PBEsol+DMFT gives a two-dimensional structure of nickel selenide in R-3m, rhombohedral (number of layers: 4) a largest lasting moment of a d shell in the paramagnet of 0.104 μB, a largest instantaneous moment of a d shell of 1.073 μB and a mass enhancement of the quasiparticles of 1.344.

DSH predicts that the point defect Va_Ga^0 in InGaAl2N4 in P-42c, tetragonal (periodic cell with 32 atoms) has a computed gap between filled and empty levels of 0.000 eV, a net spin moment of the cell of 1 μB and a largest spin moment on one atom of 0.207 μB.

r2SCAN gives the point defect Nb_Ti^0 in TiNbMoGa in P4mm, tetragonal (32-atom simulation cell, with respect to the elemental phases) a formation energy of 0.48 eV.

PBEsol predicts that Ge substituting for Si in RbAu3Si in R3 (1 in 7) has a substitution energy of 0.25 eV.

optPBE-vdW gives the (100) surface of In4GeS3 in Pmmn (8.3 Å film) a work function of 4.22 eV.

SevenNet-0 (machine-learned potential) gives the point defect H_i^0 in MgSc2InN in P4/mmm, tetragonal (30-atom simulation cell, with respect to the elemental phases) a formation energy of -0.44 eV.

PBEsol predicts that Ca8As4BrClI2 in P2/m, monoclinic (remark: doubtful: it relaxed to a cell whose proportions differ from the given one's by over 8%) has a volume of 28.2 Å³ per atom.

PBEsol predicts that the Ta2NbWC3 (11-20) surface in R3m, rhombohedral (t_film = 7.7 Å) has a density of states within about 0.2 eV of the Fermi level of 0.667 states/eV per atom.

PBEsol0 predicts that RbKH2I4 in I422, tetragonal has a shear modulus (Hill average) of 5.38 GPa, a Young's modulus (Hill average) of 13.78 GPa, a Poisson's ratio (Hill average) of 0.281, a longitudinal speed of sound in a polycrystal of 2.170 km/s, a transverse speed of sound in a polycrystal of 1.198 km/s and an elastic Debye temperature of 121.4 K.

WC predicts that the TiPdNiSn (110) surface in F-43m, cubic (t_film = 8.8 Å) has a density of states within about 0.2 eV of the Fermi level of 0.886 states/eV per atom.

PBEsol predicts that Zn2PBr in I-42d, tetragonal has a bulk modulus of 49 GPa.

HSE06 predicts that Y4SiGeTe2 in P2/m has a density of states within about 0.4 eV of the Fermi level of 0.110 states/eV per atom.